First-principles data

Crystal, Symmetry, System, Method, Remark, Result
YIn3S6, "R3, No. 146", -, AMSET (on r2SCAN's bands), -, electron mobility (μe) of the cell's absorber 157.2 cm²/Vs; hole mobility μp in the solar cell 9.9 cm²/Vs
stannite Cu2ZnSiTe4, "I-42m, No. 121", -, AMSET (on r2SCAN's bands), -, electron mobility (μe) of the cell's absorber 597.1 cm²/Vs; hole mobility μp in the solar cell 290.7 cm²/Vs
stannite CuZn2InSe4, -, "light: 638, lifetime: 1, gap: HSE06, bands: semilocal, hole mobility: 5.7", AMSET (on r2SCAN's bands), with an input set by hand, electron mobility (μe) of the cell's absorber 983.6 cm²/Vs
In3AlN4, "Cm, No. 8", -, AMSET (on r2SCAN's bands), -, electron mobility (μe) of the cell's absorber 2119.6 cm²/Vs; hole mobility μp in the solar cell 72.0 cm²/Vs
TiSn7O16, "Immm, No. 71", -, AMSET (on r2SCAN's bands), -, electron mobility (μe) of the cell's absorber 219.1 cm²/Vs; hole mobility μp in the solar cell 15.9 cm²/Vs
RhSbAs, "P2_1/c, No. 14", -, AMSET (on r2SCAN's bands), -, electron mobility (μe) of the cell's absorber 467.1 cm²/Vs; hole mobility μp in the solar cell 328.9 cm²/Vs
Cd5Te4S, P3m1, -, AMSET (on r2SCAN's bands), -, electron mobility (μe) of the cell's absorber 232.2 cm²/Vs; hole mobility μp in the solar cell 79.2 cm²/Vs
InAlTeS2, "Cmc2_1, No. 36", -, AMSET (on r2SCAN's bands), -, electron mobility (μe) of the cell's absorber 57.5 cm²/Vs; hole mobility μp in the solar cell 26.3 cm²/Vs
LaBi3S6, "P2_1/m, No. 11", "light: 520, lifetime: 1, gap: HSE06, bands: semilocal", AMSET (on r2SCAN's bands), -, electron mobility (μe) of the cell's absorber 14.3 cm²/Vs; hole mobility μp in the solar cell 5.7 cm²/Vs
chalcopyrite zinc silicon arsenide, -, "light: sun, lifetime: 1, gap: HSE06, bands: semilocal", AMSET (on r2SCAN's bands), -, electron mobility (μe) of the cell's absorber 496.4 cm²/Vs; hole mobility μp in the solar cell 462.2 cm²/Vs
La3CuSiS7, "P6_3, No. 173", -, AMSET (on r2SCAN's bands), -, electron mobility (μe) of the cell's absorber 10.6 cm²/Vs; hole mobility μp in the solar cell 2.2 cm²/Vs
ScIn3S6, R3, -, AMSET (on r2SCAN's bands), -, electron mobility (μe) of the cell's absorber 63.8 cm²/Vs; hole mobility μp in the solar cell 12.8 cm²/Vs
Sb4SiS8, "F-43m, No. 216", -, AMSET (on r2SCAN's bands), -, electron mobility (μe) of the cell's absorber 56.2 cm²/Vs; hole mobility μp in the solar cell 19.1 cm²/Vs
Ga2SiTe, "I-42d, No. 122", -, AMSET (on r2SCAN's bands), -, electron mobility (μe) of the cell's absorber 273.9 cm²/Vs; hole mobility μp in the solar cell 300.0 cm²/Vs
InGeTe3, "P-31m, No. 162", -, AMSET (on r2SCAN's bands), -, electron mobility (μe) of the cell's absorber 86.9 cm²/Vs; hole mobility μp in the solar cell 199.2 cm²/Vs
La3CuSnSe7, "P6_3, No. 173", -, AMSET (on r2SCAN's bands), -, electron mobility (μe) of the cell's absorber 13.8 cm²/Vs; hole mobility μp in the solar cell 8.7 cm²/Vs